formula	space group	case	method	remark	energy of formation [eV]
ordered Ge0.25Si0.75O2	Cmmm	neutral V_O center (site 1 of 3), 24-atom supercell, referenced to the pure elements	AM05	doubtful: it includes the strain energy of another functional's geometry	5.03
Nb5Se4	I4/m	neutral Nb_Se center, supercell size: 27 atoms, chemical potential limit: Nb-rich	LAK	doubtful: it includes the strain energy of another functional's geometry	1.55